At the r2SCAN level, orthorhombic ScNiAl(100) surface (space group Imma, #74) (spin polarization neglected) shows a surface energy of 1.76 J/m2.
At the RPBE level, tetragonal SmNiSb2(001) surface (space group P4/nmm, #129) (remark: on the Sm side of (001), nearest to Ni and Sm) shows an energy of CO's fragments side by side in RPBE of 0.24 eV.
At the r2SCAN+rVV10 level, tetragonal Mg5Bi2Se2(112) surface (space group I-42d, #122) (remark: may be polar) shows a surface energy of 0.63 J/m2.
At the rev-vdW-DF2 level, rhombohedral SbAsTe3 (space group R3m, #160) (remark: without spin-orbit coupling) shows a calculated band gap of 0.14 eV.